Calculated properties

MnRh [Pm-3m] by r2SCAN → shear modulus 64 GPa, Young's modulus 172 GPa